Calculated properties

Compound; Space group; System; Functional; Remark; Result
CH2NCH2* → CH2NCH* + H* on the Si-terminated tetragonal MoSi2(112) surface; -; -; optB88-vdW//rev-vdW-DF2; the same calculation in rev-vdW-DF2 missed its lab check; activation barrier from the adsorbed reactant 1.20 eV
an extra Cu atom in amorphous AlN; -; charge -1, mean over cells' lowest sites; r2SCAN; a learned potential made the glass; "Bader charge of Cu -0.78 e; net spin moment 0 μB"
4H-SiC; -; lead on the carbon site (Pb_C), Wyckoff 2b site, 4-fold coordinated by Si, mean neighbour distance 1.88 Å; HSE06; "spin-orbit coupling matters here, and is left out; the host's gap may be too narrow"; "transition level above valence band (+2/+1) 0.61 eV; transition level below conduction band (+2/+1) 2.53 eV; transition level above valence band (+1/0) 1.07 eV; transition level below conduction band (+1/0) 2.07 eV"
monoclinic HfO2; P21/c; interstitial B, charge -1, C1 symmetry, atom: the defect's B, with 1 O and 3 Hf as neighbours; r2SCAN; -; "single-atom (Einstein) wavenumber (stiffest axis, with all other atoms held) 887 cm-1; single-atom (Einstein) wavenumber (middle axis, with all other atoms held) 632 cm-1; single-atom (Einstein) wavenumber (softest axis, with all other atoms held) 391 cm-1"
MoF6* + Si* → MoF5* + SiF* on Mo(110); -; -; harmonic transition-state theory on r²SCAN+rVV10//rev-vdW-DF2; "the same calculation in rev-vdW-DF2 missed its lab check on barriers; an adsorbed state has a lower form, perhaps behind a barrier; only an estimate, as no saddle converged; further bonds break past the saddle"; "log10 of the forward rate constant in s⁻¹ (200 °C, per site at unit coverages) 6.6; log10 of the forward rate constant in s⁻¹ (300 °C, per site at unit coverages) 7.8; log10 of the forward rate constant in s⁻¹ (400 °C, per site at unit coverages) 8.6"
aqueous Si–N hydrolysis of the Si(NHSiH3)2F-NHSiH3 cluster model of SiN_x with water as the attacking species; -; extra explicit H2O: 3, medium: pure water, mechanism: associative; PBE0-D3(BJ)/SMD//B3LYP-D4; this method missed its lab check; "Gibbs energy of the reactant complex relative to the separated reactants (25 °C) 20.1 kJ/mol; Gibbs energy of the first transition state relative to the separated reactants (Si-O forms, 25 °C) 45.1 kJ/mol; Gibbs energy of the first intermediate relative to the separated reactants (adduct, 25 °C) 36.5 kJ/mol; Gibbs energy of the second transition state relative to the separated reactants (3 H transfers, 25 °C) 64.3 kJ/mol; Gibbs energy of the second intermediate relative to the separated reactants (adduct, 25 °C) 15.1 kJ/mol; Gibbs energy of the third transition state relative to the separated reactants (Si-N breaks, 25 °C) 17.9 kJ/mol"
amorphous SiO2 with 4.1 Si-CH3 per nm²; -; Al atom (bonded to 3 C, and to O of the surface) of intact adsorbed AlMe3, coverage 0.69 per nm²; r²SCAN ΔSCF on r²SCAN+rVV10 geometries; "not checked against measurements; one small patch, and a learned potential made the glass; at best metastable, as a reacted form is lower"; "core-level Al 2p3/2 binding-energy shift (relative to Al bonded to 3 C in gaseous AlMe3) -2.04 eV; initial-state part of the Al 2p3/2 shift (relative to Al bonded to 3 C in gaseous AlMe3) -1.15 eV; final-state (screening) part of the Al 2p3/2 shift (relative to Al bonded to 3 C in gaseous AlMe3) -0.89 eV"
formation of surface-bound ethylcyclopentadienyl and SiI3 from adsorbed cyclo[C(CH2CH3)(SiI3)CHCHCHCH] on the Si termination of CoSi2(111); -; -; RPBE//rev-vdW-DF2; not checked against measurements; reaction energy (each species adsorbed separately) -0.63 eV
dissociation of WCl5(NCO) into WCl4(NCO) and Cl in the gas phase; -; -; r²SCAN-D4//ωB97X-D3(BJ); not checked against measurements; bond dissociation energy at 0 K 2.59 eV
reaction SiHClBr(g) + e⁻ → SiHBr(g) + Cl⁻(g); -; -; ωB97M-V//ωB97X-D3(BJ); not checked against measurements; thermochemical threshold energy at 0 K -0.35 eV
surface reaction CH3NH2(ads) → CH3(ads) + NH2(ads) on Mo/N-terminated β-Mo2N(001); -; -; r²SCAN+rVV10//rev-vdW-DF2; not checked against measurements; reaction energy (each species adsorbed separately) -0.55 eV
wz-GaN:Be,Zr with 8.33% Be and 8.33% Zr as percentages of all cation sites; -; stress-free, Ga40Be4Zr4N48 SQS supercell, one configuration; HSE06; the same calculation in r2SCAN+rVV10 missed its lab check; "optical permittivity perpendicular to c 5.31; optical permittivity along c 5.48"